Computed values

At the r²SCAN+rVV10 level, GeIrSi3V3 (R3, No. 146) shows a calculated E_gap of 0.00 eV.